CH4 on the GaAs(100) 2×2 reconstruction, As-dimer terminated, one H per dimer, 0.78 intact molecules per nm² | RPBE-D3//r²SCAN+rVV10 (remark: not checked against measurements) | adsorption energy (negative if bound): -0.17 eV
MgO (magnesia) in #225, H_i-N_O complex, charge +1, Cs but nearly C3v symmetry, atom: the defect's N, with 1 H and 6 Mg as neighbours | r2SCAN meta-GGA | on-site force constant (stiffest axis, with all other atoms held): 46.3 eV/Å² | on-site force constant (middle axis, with all other atoms held): 9.82 eV/Å² | on-site force constant (softest axis, with all other atoms held): 8.12 eV/Å²
aqueous conversion of [CeF4(OH)(H2O)2]⁻ (pentagonal bipyramidal, singlet) to [CeF4(OH)(H2O)]⁻ (octahedral, singlet), equation balanced using liquid H2O | r²SCAN-D4/SMD//B3LYP-D4 with no outer waters (remark: not checked against measurements) | standard Gibbs energy change at 25 °C: -11.3 kJ/mol
ordered Hf0.5Zr0.5O2 in #7, N_O-N_O complex, polar orthorhombic phase, Hf and Zr in alternate (001) planes, charge +1, spin 1/2, on the O site with 1 Hf and 2 Zr at a mean 2.11 Å and the O site with 1 Hf and 2 Zr at a mean 2.11 Å, about C1 symmetry, nucleus: Zr with 5 O at 2.05 to 2.22 Å and 2 N at 2.06 to 2.20 Å, 2.06 Å from the atom with the most spin | r²SCAN on HSE06 geometries (remark: the isotropic part lacks core polarization; in a test radical the isotropic part was over 25% off the all-electron value) | axial ⁹¹Zr hyperfine coupling b (A∥ = a + 2b): -1.83 MHz
indium zinc oxide (amorphous, 1 In per 1 Zn), Zn atom (neighbours O at 1.91, 1.95 and 1.99 Å; H at 1.64 Å; nearest metal Zn at 2.62 Å; 1.64 Å from the defect) at interstitial H (charge -1; as H on metal; nearest metals Zn at 1.6 Å, Zn at 1.7 Å, In at 3.3 Å, Zn at 3.5 Å and In at 3.6 Å) | LAK ΔSCF on r²SCAN geometries (remark: not checked against measurements; a learned potential made the glass; usually not the lowest form at this charge; without the cell's charged background, about 0.2 eV higher per unit of positive charge) | core-level Zn 2p binding-energy shift (relative to its element's mean in the defect-free film): -0.48 eV
diffusion of the pair of substitutional Si and a vacancy on Ta sites along the (10-13) twin boundary in WC-type TaN | RPBE (remark: not checked against measurements) | migration barrier (along [1-210]): 2.35 eV | migration barrier (along [30-3-2]): 5.33 eV
amorphous InGaZnO4 with 6.9 OH per nm², band of the symmetric N-C stretch of CH3 bonded to N (one mode per cell) at the reacting site before the step O-H* + O-SiMe2(NMe2)* → (O)2SiMe2* + HNMe2 (earlier: SiMe2(NMe2)2 binds at O-H and loses NMe2 as HNMe2), 1.2 nm² cell | rev-vdW-DF2 (remark: one small patch, and a learned potential made the glass) | mean length of the stretching bonds: 1.472 Å
amorphous In-Ga-Zn-O (In:Ga:Zn = 2:1:2), O atom (bonded to 2 In, 1 Ga and 1 Zn; 2.88 Å from the defect) at an O vacancy (charge +2; the missing O was bonded to 2 In, 1 Ga and 1 Zn; nearest metals Ga at 1.6 Å, Zn at 1.9 Å, In at 2.5 Å, In at 2.7 Å and In at 3.3 Å) | r2SCAN meta-GGA (remark: such values missed their lab check; a learned potential made the glass; includes a lasting rearrangement of the glass) | quadrupole coupling C_Q of ¹⁷O: -3.15 MHz | field-gradient asymmetry η: 0.35
zinc-blende ZnS(110), with one H2S for each top Zn, a third of them split into SH and H, etch step *Zn + *SH + HCl(g) → *Zn-Cl + H2S(g) (HCl turning SH into H2S), 1.22 nm² cell | ωB97M-V//r²SCAN+rVV10 (remark: not checked against measurements; includes a rearrangement after desorption; the product is barely a minimum; the reference surface relaxed to a lower form) | desorption energy of the gaseous product: -0.52 eV
reaction Ru(EtCp)(dmpd)* → Ru(cyclo[C(CH2CH3)CCHCHCH])(dmpd)* + H* on Ru(10-15) precovered with 5.9 O per nm², 1.69 nm² cell, dmpd: 2,4-dimethylpentadienyl | harmonic transition-state theory on optB88-vdW//rev-vdW-DF2 (remark: the same calculation in rev-vdW-DF2 missed its lab check on clean surfaces' barriers; the layer rearranges into a higher form than its reference, and a lower one may exist; the search may have missed a lower arrangement of the layer; may be too fast, as any rise to the separated fragments isn't counted) | log10 of the forward rate constant in s⁻¹ (200 °C): 3.5 | log10 of the forward rate constant in s⁻¹ (300 °C): 5.2 | log10 of the forward rate constant in s⁻¹ (400 °C): 6.3 | log10 of the reaction probability per collision from the gas (300 °C, if the layer doesn't block it): 0.0
low-cristobalite SiO2(101) (single-silanol coverage: 4.9 nm⁻²), gain peak (mostly the O-H stretch of OH bonded to Hf; the lower in wavenumber of 2 such) in the infrared difference spectrum (after less before, reacting groups only, field normal to the surface, 20 cm-1 line width) of the step O-HfCl(OH)2* + H2O → O-Hf(OH)3* + HCl (earlier: HfCl4 binds at O-H and loses Cl as HCl, then H2O replaces the grafted group's Cl with OH, releasing HCl (twice)), cell area 1.6 nm² | r²SCAN+rVV10 (remark: not checked against measurements; the product may have lower forms) | infrared intensity gained (per cell, as that of one line of the same height): 2.5 km/mol
HfO2 in Pca21, Ta on Hf's site next to Y on Hf's site, in its lowest form at each charge | r2SCAN meta-GGA (remark: the supercell may bias an open shell's anisotropy; not checked against measurements) | slope of the formation energy with tensile biaxial strain in the (001) plane (charge +1, Fermi level at the valence band top): -64 meV/% | slope of the formation energy with tensile strain under uniaxial stress along [100] (charge +1, Fermi level at the valence band top): -4 meV/%
amorphous In-Ga oxide (In:Ga = 1:5), Ga atom (bonded to 4 O; 3.60 Å from the defect) at an O vacancy holding one H (charge -1; as H on metal; the missing O was bonded to 1 In and 2 Ga; nearest metals Ga at 1.8 Å, In at 2.1 Å, Ga at 2.1 Å, Ga at 3.4 Å and Ga at 3.6 Å) | r2SCAN meta-GGA (remark: such values missed their lab check; a learned potential made the glass; metals trap two of the electrons, and in HSE06 such forms are almost never as stable as charge +1) | quadrupole coupling C_Q of ⁷¹Ga: 22.9 MHz | field-gradient asymmetry η: 0.77
CH2OH adsorbed on the Rh(100) surface | rev-vdW-DF2 (remark: this method missed its lab check) | formation energy (against CH4(g), H2O(g) and H2(g)): 0.79 eV
Cu (copper) in #225, Nb randomly substituted for Cu, c = 2.9/100 per lattice site | DFT (PBEsol) | density: 9.27 g/cm³ | volume change from the perfect crystal with as many sites (uncertain by 0.5 points or more): 2.4 %
gaseous WCl5(NEt2), name: pentachloro(diethylamido)tungsten | binary-encounter-Bethe (BEB) theory on Hartree-Fock orbitals with an ωB97M-V threshold (remark: not checked against measurements) | total electron-impact ionization cross section at 10 eV: 0.0630 Å² | total electron-impact ionization cross section at 12 eV: 0.447 Å² | total electron-impact ionization cross section at 15 eV: 3.00 Å² | total electron-impact ionization cross section at 20 eV: 9.98 Å² | total electron-impact ionization cross section at 30 eV: 20.2 Å² | total electron-impact ionization cross section at 50 eV: 28.8 Å²
sublimation Hg2(S2CNEt2)4(s) → Hg2(S2CNEt2)4(g), molecular crystal, space group P21/c, Z = 2 in the primitive cell | r²SCAN+rVV10//rev-vdW-DF2 (remark: the same calculation in rev-vdW-DF2 missed its lab check on differences between like compounds) | static sublimation energy (no vibrations): 262.8 kJ/mol | sublimation enthalpy at 298 K (estimated as the static energy minus 2RT): 257.8 kJ/mol
Mo2C (dimolybdenum carbide) in #60, V_Mo–F complex, 3 Mo and 1 C around the F atom, energy to form the vacancy counted, F2 gas as the F source, removed Mo placed in a pure Mo reservoir | r²SCAN+rVV10 on rescaled r²SCAN geometries (remark: not checked against measurements) | solution energy (without zero-point energy): 0.55 eV | solution energy (with zero-point energy from r2SCAN): 0.58 eV
ordered Ga0.75Al0.25P in #215, point defect Be_Al, ordered alloy | r²SCAN with HSE06 band edges + a hydrogenic model with r²SCAN's band mass (remark: this method missed its lab check) | transition level above valence band (0/-1): 0.08 eV | transition level below conduction band (0/-1): 2.21 eV
an extra O atom in amorphous Ru50Zr50, in one cell, at the most stable site, with nearby atoms Zr 2.18, Zr 2.18, Zr 2.22, Ru 2.23, Zr 2.33, Zr 2.60 Å away, without zero-point energy | r2SCAN meta-GGA (remark: not checked against measurements; a learned potential made the glass) | solution energy at the most stable site (per atom, from triplet O2 gas): -4.82 eV
ordered Ga0.875Al0.125As in #216, point defect Gd_Ga, ordered alloy, 24g site with 4-fold As coordination, mean As distance 2.46 Å, growth regime giving the lowest formation energy, Gd and Ga chemical potentials of -3.61 and -0.9 eV referenced to the elemental phases | r²SCAN with HSE06 band edges (remark: the guest's 4f shell is frozen; not checked against measurements) | formation energy with Fermi level at valence band top (charge +2): 3.17 eV | formation energy with Fermi level at valence band top (charge 0): 2.42 eV | formation energy with Fermi level in mid gap: 2.42 eV
amorphous In-Ga-Zn-O (In:Ga:Zn = 5:1:3), O atom (bonded to 2 In and 1 Ga; 2.88 Å from the defect) at an O vacancy (charge 0; the missing O was bonded to 2 In, 1 Ga and 1 Zn; nearest metals In at 1.7 Å, In at 1.9 Å, Zn at 2.6 Å, Ga at 3.2 Å and Ga at 3.3 Å) | r2SCAN meta-GGA (remark: such values missed their lab check; a learned potential made the glass) | quadrupole coupling C_Q of ¹⁷O: 5.10 MHz | field-gradient asymmetry η: 0.25
slab of AlN(10-10) with one NH2 adsorbed at each top-layer Al site and one H at each top-layer N site, etch step *NH + HI(g) → I (held as an anion, near the surface but with no covalent bond to it) + *NH-H (HI splitting its H-I bond), 0.93 nm² surface cell | HSE06-D3(BJ)//r²SCAN+rVV10 | theoretical gap of the thin slab with its surface states (before the step): 4.91 eV | highest occupied level of the slab (before the step, relative to vacuum): -5.93 eV | lowest unoccupied level of the slab (before the step, relative to vacuum): -1.01 eV
H3O⁺-mediated Ge–O bond hydrolysis in Ge(OH)3–OGe(OH)3 (GeO2 cluster model) in aqueous solution, no added explicit waters, c(etchant) = 1 mol dm⁻³, via an associative pathway | ωB97M-V/SMD//B3LYP-D4 (remark: this method missed its lab check; the change with temperature is unreliable; with so few waters the barrier may be far off) | Gibbs energy barrier at 80 °C (largest rise from the reactants or any minimum reached first): 56.9 kJ/mol | log10 of the Eyring rate per bond in s⁻¹ (80 °C, 1 mol/L of etchant): 4.4 | Gibbs energy barrier at 160 °C (largest rise from the reactants or any minimum reached first): 57.4 kJ/mol | log10 of the Eyring rate per bond in s⁻¹ (160 °C, 1 mol/L of etchant): 6.0